Hf1 O6 Sr2 Zr1 (space group Amm2, no. 38) by HSE06@PBE => theoretical smallest valence-to-conduction band gap at the same k-point 5.747 eV
Ge4 O8 Sn1 W1 (space group P2/m, no. 10) by DFT (PBEsol) => cell volume per atom 13.6 Å³ per atom
Y2CO (space group R-3m) by TPSS (remark: doubtful) => DOS within ~0.2 eV of E_F 0.127 states/eV per atom
Pb1 Se5 Zn4 (space group R3m, no. 160) by DFT (PBE) => theoretical bandgap 0.68 eV